Compound  Space group  Functional  A_U
Au1 Ir1 Ti2  P4/mmm, #123  r2SCAN  0.97
Ni3Pd  I4/mmm  r2SCAN  0.58
BaPt2GeBi  P21/m  r2SCAN  0.34
Ca2 Cu1 Pd4 Sb3  P-4m2, #115  r2SCAN  0.96
Mo1 Nb4 V1  P-3m1, #164  r2SCAN  0.81
Sr2NiIr3Ge4  P-4m2  r2SCAN  0.58